Calculations on a Ca(OH)₂/PtSe₂ heterobilayer with r2SCAN+rVV10 with HSE06 band edges (remark: this method failed a lab check: barrier for holes) yield a valence band offset ΔEv (positive if lower in Ca(OH)₂) of 0.366 eV.
Calculations on a MgI₂/ZrSe₃ heterobilayer with r2SCAN+rVV10 with HSE06 band edges (remark: this method failed a lab check: barrier for holes) yield a valence band offset ΔEv (positive if lower in MgI₂) of 0.965 eV.
Calculations on a MoSTe/HfS₂ heterobilayer with r2SCAN+rVV10 with HSE06 band edges (remark: unreliable, as it has next to no gap; this method failed a lab check: barrier for holes) yield a valence band offset ΔEv (positive if lower in MoSTe) of -1.68 eV.
Calculations on a GaSe/WSe₂ heterobilayer with r2SCAN+rVV10 with HSE06 band edges (remark: this method failed a lab check: barrier for holes) yield a valence band offset ΔEv (positive if lower in GaSe) of 1.10 eV.
Calculations on GaGeTe on phosphorene with r2SCAN+rVV10 with HSE06 band edges (remark: this method failed a lab check: barrier for holes) yield a valence band offset ΔEv (positive if lower in GaGeTe) of 0.00465 eV.
Calculations on HfSe3 on MoSi2N4 with r2SCAN+rVV10 with HSE06 band edges (remark: this method failed a lab check: barrier for holes) yield a valence band offset ΔEv (positive if lower in HfSe₃) of -0.303 eV.
With r2SCAN+rVV10 with HSE06 band edges, we obtain for an InSe/Mo₀.₅W₀.₅S₂ heterobilayer (remark: this method failed a lab check: barrier for holes) a valence band offset ΔEv (positive if lower in InSe) of 0.368 eV.
Calculations on a Bi₂Te₂Se/HfSSe heterobilayer with r2SCAN+rVV10 with HSE06 band edges (remark: this method failed a lab check: barrier for holes) yield a valence band offset ΔEv (positive if lower in Bi₂Te₂Se) of -0.498 eV.
Calculations on a ZrNCl/ZrSe₂ heterobilayer with r2SCAN+rVV10 with HSE06 band edges (remark: this method failed a lab check: barrier for holes) yield a valence band offset ΔEv (positive if lower in ZrNCl) of 1.39 eV.
With r2SCAN+rVV10 with HSE06 band edges, we obtain for an InSe/SnSe heterobilayer (remark: this method failed a lab check: barrier for holes) a valence band offset ΔEv (positive if lower in InSe) of 1.72 eV.
Calculations on a SbI₃/PtSeTe heterobilayer with r2SCAN+rVV10 with HSE06 band edges (remark: this method failed a lab check: barrier for holes) yield a valence band offset ΔEv (positive if lower in SbI₃) of 1.59 eV.
With r2SCAN+rVV10 with HSE06 band edges, we obtain for a HfNI/BiClTe heterobilayer (remark: this method failed a lab check: barrier for holes) a valence band offset ΔEv (positive if lower in HfNI) of -0.720 eV.